Simulation summary

Within r2SCAN meta-GGA, Mg2VSbO6 (R3) is found to have a bulk over shear modulus of 2.10, a longitudinal sound speed of 7.79 km/s, a transverse sound speed of 4.21 km/s, a mean sound speed of 4.69 km/s, a Debye temperature of 637 K and a minimum lattice thermal conductivity of 1.9 W/(m K).
Within r2SCAN meta-GGA, Ti4MoC4 (I4/m) (remark: metallic, and in good metals electrons carry most of the heat) is found to have a bulk over shear modulus of 1.50, a longitudinal sound speed of 8.86 km/s, a transverse sound speed of 5.26 km/s, a mean sound speed of 5.83 km/s, a Debye temperature of 776 K and a minimum lattice thermal conductivity of 2.2 W/(m K).
Within r2SCAN meta-GGA, La2YMg6 (P6/mmm) (remark: metallic, and in good metals electrons carry most of the heat) is found to have a bulk over shear modulus of 1.49, a longitudinal sound speed of 4.49 km/s, a transverse sound speed of 2.67 km/s, a mean sound speed of 2.96 km/s, a Debye temperature of 291 K and a minimum lattice thermal conductivity of 0.60 W/(m K).
MgGaAlTe4 (I-4) was studied in r2SCAN+rVV10, where its bulk over shear modulus equals 1.85, its longitudinal sound speed equals 3.44 km/s, its transverse sound speed equals 1.93 km/s, its mean sound speed equals 2.14 km/s, its Debye temperature equals 201 K and its minimum lattice thermal conductivity equals 0.40 W/(m K).
Ca3MgIn (Cmcm) was studied in r2SCAN meta-GGA (remark: metallic, and in good metals electrons carry most of the heat), where its bulk over shear modulus equals 1.48, its longitudinal sound speed equals 4.40 km/s, its transverse sound speed equals 2.62 km/s, its mean sound speed equals 2.90 km/s, its Debye temperature equals 273 K and its minimum lattice thermal conductivity equals 0.53 W/(m K).
Within r2SCAN+rVV10, Cs2RbSb2Br9 (P-3m1) is found to have a bulk over shear modulus of 1.91, a longitudinal sound speed of 2.50 km/s, a transverse sound speed of 1.39 km/s, a mean sound speed of 1.55 km/s, a Debye temperature of 139 K and a minimum lattice thermal conductivity of 0.27 W/(m K).
Rb2CuCl4 (Cmce) was studied in r2SCAN+rVV10, where its bulk over shear modulus equals 2.34, its longitudinal sound speed equals 3.21 km/s, its transverse sound speed equals 1.68 km/s, its mean sound speed equals 1.88 km/s, its Debye temperature equals 185 K and its minimum lattice thermal conductivity equals 0.40 W/(m K).
Ca3Fe2Mo2O12 (P1) was studied in r2SCAN+U, where its bulk over shear modulus equals 1.93, its longitudinal sound speed equals 7.45 km/s, its transverse sound speed equals 4.12 km/s, its mean sound speed equals 4.60 km/s, its Debye temperature equals 601 K and its minimum lattice thermal conductivity equals 1.7 W/(m K).
Within r2SCAN meta-GGA, La2ZrPt3Ge4 (P-4m2) (remark: metallic, and in good metals electrons carry most of the heat) is found to have a bulk over shear modulus of 3.07, a longitudinal sound speed of 4.18 km/s, a transverse sound speed of 1.99 km/s, a mean sound speed of 2.24 km/s, a Debye temperature of 244 K and a minimum lattice thermal conductivity of 0.61 W/(m K).
La2Pd6Ga (R-3m) was studied in r2SCAN meta-GGA (remark: metallic, and in good metals electrons carry most of the heat), where its bulk over shear modulus equals 3.33, its longitudinal sound speed equals 4.15 km/s, its transverse sound speed equals 1.92 km/s, its mean sound speed equals 2.17 km/s, its Debye temperature equals 241 K and its minimum lattice thermal conductivity equals 0.62 W/(m K).
Within r2SCAN meta-GGA, Pt2As2O7 (Fd-3m) is found to have a bulk over shear modulus of 2.07, a longitudinal sound speed of 6.29 km/s, a transverse sound speed of 3.41 km/s, a mean sound speed of 3.81 km/s, a Debye temperature of 504 K and a minimum lattice thermal conductivity of 1.4 W/(m K).
SrCaZnIn (F-43m) was studied in r2SCAN meta-GGA (remark: metallic, and in good metals electrons carry most of the heat), where its bulk over shear modulus equals 1.74, its longitudinal sound speed equals 3.66 km/s, its transverse sound speed equals 2.09 km/s, its mean sound speed equals 2.32 km/s, its Debye temperature equals 225 K and its minimum lattice thermal conductivity equals 0.46 W/(m K).
NbFeRuGa (F-43m) was studied in r2SCAN meta-GGA, where its bulk over shear modulus equals 1.73, its longitudinal sound speed equals 6.10 km/s, its transverse sound speed equals 3.49 km/s, its mean sound speed equals 3.88 km/s, its Debye temperature equals 481 K and its minimum lattice thermal conductivity equals 1.3 W/(m K).
YNiRhSi2 (I-4m2) was studied in r2SCAN meta-GGA (remark: metallic, and in good metals electrons carry most of the heat), where its bulk over shear modulus equals 1.91, its longitudinal sound speed equals 6.30 km/s, its transverse sound speed equals 3.50 km/s, its mean sound speed equals 3.89 km/s, its Debye temperature equals 464 K and its minimum lattice thermal conductivity equals 1.2 W/(m K).
Within r2SCAN+U, Ca2LaMoO6 (P-1) is found to have a bulk over shear modulus of 2.17, a longitudinal sound speed of 6.59 km/s, a transverse sound speed of 3.52 km/s, a mean sound speed of 3.94 km/s, a Debye temperature of 475 K and a minimum lattice thermal conductivity of 1.2 W/(m K).
Within r2SCAN+U, NiTe4O12 (P1) is found to have a bulk over shear modulus of 1.40, a longitudinal sound speed of 5.82 km/s, a transverse sound speed of 3.52 km/s, a mean sound speed of 3.89 km/s, a Debye temperature of 502 K and a minimum lattice thermal conductivity of 1.3 W/(m K).
C11H12FIN4O3 (P1) was studied in r2SCAN+rVV10, where its bulk over shear modulus equals 1.87, its longitudinal sound speed equals 3.46 km/s, its transverse sound speed equals 1.93 km/s, its mean sound speed equals 2.15 km/s, its Debye temperature equals 300 K and its minimum lattice thermal conductivity equals 0.89 W/(m K).
Na3Sr3GaAs4 (P63mc) was studied in r2SCAN+rVV10, where its bulk over shear modulus equals 1.57, its longitudinal sound speed equals 4.23 km/s, its transverse sound speed equals 2.48 km/s, its mean sound speed equals 2.75 km/s, its Debye temperature equals 273 K and its minimum lattice thermal conductivity equals 0.57 W/(m K).
Within r2SCAN meta-GGA, perovskite KCuF3 (I4/mcm) is found to have a bulk over shear modulus of 2.00, a longitudinal sound speed of 5.11 km/s, a transverse sound speed of 2.80 km/s, a mean sound speed of 3.12 km/s, a Debye temperature of 393 K and a minimum lattice thermal conductivity of 1.1 W/(m K).
perovskite SrIrO3 (Pnma) was studied in r2SCAN meta-GGA, where its bulk over shear modulus equals 2.97, its longitudinal sound speed equals 5.57 km/s, its transverse sound speed equals 2.68 km/s, its mean sound speed equals 3.02 km/s, its Debye temperature equals 389 K and its minimum lattice thermal conductivity equals 1.1 W/(m K).
double perovskite La2MnTiO6 was studied in r2SCAN+U, where its bulk over shear modulus equals 2.21, its longitudinal sound speed equals 6.42 km/s, its transverse sound speed equals 3.41 km/s, its mean sound speed equals 3.81 km/s, its Debye temperature equals 485 K and its minimum lattice thermal conductivity equals 1.3 W/(m K).
Within r2SCAN+rVV10, Ba2Ca2P2O (I4/mmm) is found to have a bulk over shear modulus of 1.53, a longitudinal sound speed of 5.03 km/s, a transverse sound speed of 2.97 km/s, a mean sound speed of 3.29 km/s, a Debye temperature of 334 K and a minimum lattice thermal conductivity of 0.71 W/(m K).
Within r2SCAN meta-GGA, Ba2Mo2N5 (C2/m) (remark: metallic, and in good metals electrons carry most of the heat) is found to have a bulk over shear modulus of 1.93, a longitudinal sound speed of 5.21 km/s, a transverse sound speed of 2.89 km/s, a mean sound speed of 3.22 km/s, a Debye temperature of 374 K and a minimum lattice thermal conductivity of 0.93 W/(m K).
Within r2SCAN meta-GGA, Sr5InGe2 (I4/mcm) (remark: metallic, and in good metals electrons carry most of the heat) is found to have a bulk over shear modulus of 1.50, a longitudinal sound speed of 3.70 km/s, a transverse sound speed of 2.20 km/s, a mean sound speed of 2.43 km/s, a Debye temperature of 221 K and a minimum lattice thermal conductivity of 0.42 W/(m K).